Simulation summary

Calculations on a Ga-for-Si substitution in SnGeSi (#164) (1-in-8 replacement) with PW91 (remark: doubtful: it includes the strain energy of another functional's geometry) yield a substitution energy of -0.20 eV.
Calculations on an Y-for-Ba substitution in cubic BaF2 (1-in-8 replacement) with LDA (remark: doubtful: it includes the strain energy of another functional's geometry) yield a substitution energy of 1.33 eV.
With SevenNet-0 (machine-learned potential), we obtain for a Si-for-Al substitution (site 2 of 2) in ordered Ga0.25Al0.75As (#164) (1-in-12 replacement) a substitution energy of 0.85 eV.
With PBE, we obtain for a Hf-for-vanadium substitution in ZnV2O6 (#5) (1-in-8 replacement) (remark: doubtful) a substitution energy of 0.10 eV.
With PET-MAD-S 1.6 (machine-learned potential), we obtain for a Zr-for-Hf substitution in Hf2Au (#139) (1-in-18 doping, with -0.75% equibiaxial strain parallel to (001)) a substitution energy of 0.00 eV.
Calculations on a Ta-for-Nb substitution in AlB2-type NbB2 (#191) (1-in-8 doping, with +1.2% equibiaxial strain parallel to (0001)) with PET-OMAD-S (machine-learned potential) yield a substitution energy of 0.15 eV.
Calculations on Pb substituting for Sc (site 1 of 2) in Sc2GaAlO6 (R3) (1 in 8) with r²SCAN (remark: doubtful: it includes the strain energy of another functional's geometry) yield a substitution energy of 8.00 eV.
Calculations on a Pb-for-Sr substitution in tetragonal SrHfO3 (1-in-8 replacement) with PBE yield a substitution energy of 4.12 eV.
With PET-OMat-S+D3(BJ) (machine-learned potential), we obtain for Fe substituting for Mo in WMoS4 (P-6m2) (under +2% of biaxial strain in the (0001) plane, 1 in 4) a substitution energy of 2.50 eV.
Calculations on a Pt-for-Ni substitution in NiCu2 (#225) (1-in-8 replacement) with AM05 (remark: doubtful: it includes the strain energy of another functional's geometry) yield a substitution energy of -0.33 eV.
Calculations on a Fe-for-Ni substitution in CaNiZnP2 (#119) (1-in-5 replacement) with PBEsol yield a substitution energy of 0.29 eV.
Calculations on a N-for-O substitution in beta-cristobalite SiO2 (#122) (1-in-16 replacement) with PBEsol yield a substitution energy of 5.34 eV.